Calculations on Ba2MoO5 (P4mm) with r2SCAN yield a density of 5.27 g/cm³ and a cohesive energy of 5.72 eV/atom.
Calculations on CsCuO (Imma) with r2SCAN+rVV10 yield a magnetic moment of 0.0 μB/atom.
With r2SCAN, for the best-conducting or the mean polarisation, we obtain for Hf4CN3 (Pm-3m) an energy of the lowest plasmon for the best-conducting or the mean polarisation of 2.89 eV.
Calculations on Na2Ta3O6 (P-62m) with r2SCAN+rVV10, for the best-conducting or the mean polarisation yield a photon energy at which transitions between bands give an ε2 of 1 for the best-conducting or the mean polarisation of 0.69 eV and an energy of the lowest plasmon for the best-conducting or the mean polarisation of 1.11 eV.
Calculations on Li2ZrS3 (C2/c) with r2SCAN yield an electronic permittivity of 7.07, a lowest optical vibration at Γ of 86 cm⁻¹, a highest vibration at Γ, with the longitudinal shift of 420 cm⁻¹ and a mean frequency of the polar vibrations of 118 cm⁻¹.
With r2SCAN+rVV10, we obtain for La4Ge3 (I-43d) a volume of 29 Å³/atom.
With PBE, we obtain for LiPdBeAl (F-43m) a formation energy of -0.4 eV/atom.
With r2SCAN, of the electrons alone, at long wavelengths, we obtain for rock salt silver bromide (Fm-3m) a birefringence of 0.000 and a refractive index of 2.307. In the lab, it shows a refractive index of 2.2318 (at 671 nm, 299 K).
Calculations on KNaNb2O6 (R3) with r2SCAN, of the electrons alone, at long wavelengths yield a birefringence of 0.079 and a refractive index of 2.217. In the lab, Na0.5K0.5NbO3 (alloy, Amm2) shows a refractive index of 2.23 (film, at 670 nm, along c, 298 K, approximate value, waveguide refractometry).
With r2SCAN, of the electrons alone, at long wavelengths, we obtain for ErBiO3 (R3c) a refractive index of 2.218 and a birefringence of 0.034.
With r2SCAN, we obtain for YScSe2 (R-3m) a width of the clear window above the lowest plasmon of 0.00 eV, a width of the hyperbolic range of photon energy of 0.00 eV, a chroma C* of 48, a lightness L* of 76, a redness a* of 2 and a yellowness b* of 48.
With r2SCAN, we obtain for cesium hexafluoroniobate (CsNbF6) (R-3) a density of 3.90 g/cm³, an energy above competing phases of -39 meV/atom and a cohesive energy of 4.98 eV/atom.